Rb2Hg3Ti2S8 in P-1 by PBEsol => incompressibility 18 GPa
C40 tungsten disilicide, +0.8% [1-100] uniaxial strain by PET-MAD-S 1.6 (machine-learned potential) => strain energy 1.025 meV atom⁻¹, σ_uniaxial (tensile > 0) 3.032 GPa